Crystal; Space group; Theory; Result
Ba4LaTiNb3O15; P3m1; r2SCAN meta-GGA; "5p-projected electron count per Ba site in the occupied bands 5.9; VBM-referenced center of mass of the occupied Ba 5p partial DOS -10.05 eV; 5d-projected electron count per La site in the occupied bands 1.1; VBM-referenced center of mass of the occupied La 5d partial DOS -2.64 eV; 4f-projected electron count per La site in the occupied bands 0.2; VBM-referenced center of mass of the occupied La 4f partial DOS -1.74 eV"
CuMnTaO6; P42nm; r2SCAN+U; "2p-projected electron count per O site in the occupied bands 4.9; VBM-referenced center of mass of the occupied O 2p partial DOS -2.99 eV"
Zr2Pt5Si3; Cmc21; r2SCAN meta-GGA; "4d-projected electron count per Zr site in the occupied bands 3.0; Zr 4d-band center vs. E_F (occupied states) -3.02 eV; 5d-projected electron count per Pt site in the occupied bands 8.9; Pt 5d-band center vs. E_F (occupied states) -4.28 eV; 3p-projected electron count per Si site in the occupied bands 3.0; Si 3p-band center vs. E_F (occupied states) -4.61 eV"
Sc4CoTe; P21/m; r2SCAN meta-GGA; "5p-projected electron count per Te site in the occupied bands 4.6; Te 5p-band center vs. E_F (occupied states) -4.53 eV"
K5AuBr4; C2/m; r2SCAN+rVV10; "3p-projected electron count per K site in the occupied bands 6.0; VBM-referenced center of mass of the occupied K 3p partial DOS -12.43 eV; 5d-projected electron count per Au site in the occupied bands 9.9; VBM-referenced center of mass of the occupied Au 5d partial DOS -1.04 eV; 4p-projected electron count per Br site in the occupied bands 5.8; VBM-referenced center of mass of the occupied Br 4p partial DOS -1.53 eV"
Cu3SbF12; Im-3m; r2SCAN meta-GGA; "3d-projected electron count per Cu site in the occupied bands 8.9; Cu 3d-band center vs. E_F (occupied states) -2.82 eV; 5s-projected electron count per Sb site in the occupied bands 0.6; Sb 5s-band center vs. E_F (occupied states) -10.56 eV; 5p-projected electron count per Sb site in the occupied bands 0.8; Sb 5p-band center vs. E_F (occupied states) -7.47 eV"
C7H7Cl2CuNO; P-1; r2SCAN+rVV10; "2p-projected electron count per C site in the occupied bands 2.8; VBM-referenced center of mass of the occupied C 2p partial DOS -5.38 eV; 2p-projected electron count per O site in the occupied bands 4.6; VBM-referenced center of mass of the occupied O 2p partial DOS -4.76 eV; 3p-projected electron count per Cl site in the occupied bands 5.6; VBM-referenced center of mass of the occupied Cl 3p partial DOS -1.67 eV"
Y4Rh7P6; Im-3m; r2SCAN meta-GGA; "4d-projected electron count per Y site in the occupied bands 2.2; Y 4d-band center vs. E_F (occupied states) -3.81 eV; 4d-projected electron count per Rh site in the occupied bands 8.3; Rh 4d-band center vs. E_F (occupied states) -3.39 eV; 3p-projected electron count per P site in the occupied bands 3.6; P 3p-band center vs. E_F (occupied states) -4.75 eV"
HfZrSnN; P-6m2; r2SCAN meta-GGA; "5p-projected electron count per Sn site in the occupied bands 2.7; Sn 5p-band center vs. E_F (occupied states) -3.65 eV; 2p-projected electron count per N site in the occupied bands 4.0; N 2p-band center vs. E_F (occupied states) -5.79 eV"
Ti3Pd4Si4; Immm; r2SCAN meta-GGA; "3d-projected electron count per Ti site in the occupied bands 2.9; Ti 3d-band center vs. E_F (occupied states) -1.83 eV; 4d-projected electron count per Pd site in the occupied bands 9.2; Pd 4d-band center vs. E_F (occupied states) -4.42 eV; 3p-projected electron count per Si site in the occupied bands 3.1; Si 3p-band center vs. E_F (occupied states) -3.88 eV"
RuOF; P42/m; r2SCAN meta-GGA; "4d-projected electron count per Ru site in the occupied bands 6.3; VBM-referenced center of mass of the occupied Ru 4d partial DOS -2.64 eV; 2p-projected electron count per O site in the occupied bands 4.7; VBM-referenced center of mass of the occupied O 2p partial DOS -6.00 eV; 2p-projected electron count per F site in the occupied bands 5.6; VBM-referenced center of mass of the occupied F 2p partial DOS -7.04 eV"
Ni6In2C; P4/mmm; r2SCAN meta-GGA; "2p-projected electron count per C site in the occupied bands 3.5; C 2p-band center vs. E_F (occupied states) -5.95 eV"
Cs2Hg3Ti2S8; P-1; r2SCAN+rVV10; "5p-projected electron count per Cs site in the occupied bands 6.0; VBM-referenced center of mass of the occupied Cs 5p partial DOS -7.43 eV; 5d-projected electron count per Hg site in the occupied bands 9.9; VBM-referenced center of mass of the occupied Hg 5d partial DOS -6.37 eV; 3d-projected electron count per Ti site in the occupied bands 2.7; VBM-referenced center of mass of the occupied Ti 3d partial DOS -2.07 eV"
In2TiO5; Pnma; r2SCAN meta-GGA; "2p-projected electron count per O site in the occupied bands 4.9; VBM-referenced center of mass of the occupied O 2p partial DOS -1.97 eV"
Y3Mg2Pd2; Cmmm; r2SCAN meta-GGA; "4d-projected electron count per Y site in the occupied bands 2.2; Y 4d-band center vs. E_F (occupied states) -1.62 eV; 4d-projected electron count per Pd site in the occupied bands 9.4; Pd 4d-band center vs. E_F (occupied states) -3.42 eV"
Nb2Rh2GaBi; I-42d; r2SCAN meta-GGA; "4d-projected electron count per Nb site in the occupied bands 4.1; VBM-referenced center of mass of the occupied Nb 4d partial DOS -2.04 eV; 4d-projected electron count per Rh site in the occupied bands 8.2; VBM-referenced center of mass of the occupied Rh 4d partial DOS -2.98 eV; 4s-projected electron count per Ga site in the occupied bands 1.2; VBM-referenced center of mass of the occupied Ga 4s partial DOS -6.33 eV"